{"formula": "β-Si3N4(0001) bearing 6.0 NH2 groups and 6.0 NH groups per nm²", "case": "reaction N-H* + Fe(iPr-amd)2 → N-Fe(iPr-amd)* + HiPr-amd (first ligand exchange; iPr-amd = N,N'-diisopropylacetamidinato), 1.50 nm² slab cell", "xc": "RPBE//r2SCAN+rVV10", "remark": "r2SCAN+rVV10 missed its lab check on barriers", "activation barrier from the adsorbed state [eV]": 2.09, "ΔE_TS with reactants at infinite separation as reference [eV]": 2.65, "ΔE‡_rev, largest rise from a minimum to a saddle [eV]": 0.35, "E_a,overall incl. desorption (largest energy increase from any state to a later one) [eV]": 2.65}
{"formula": "α-cristobalite SiO2(101) with a single-silanol surface concentration of 4.9 × 10¹⁴ cm⁻²", "case": "reaction O-AlMe2* + MeNH2 → O-AlMe(NHMe)* + CH4 (co-reactant's ligand exchange; following O-H* + AlMe3 → O-AlMe2* + CH4; the grafted Al is bonded to one O and one OH of the surface), periodic cell with a 1.63 nm² cross section", "xc": "rev-vdW-DF2//r2SCAN+rVV10", "remark": "r2SCAN+rVV10 missed its lab check on barriers", "E_a (from the adsorbed state) [eV]": 0.84, "saddle-point energy relative to the reactant asymptote [eV]": -0.29, "activation barrier for the reverse reaction, starting from the adsorbed products [eV]": 0.26}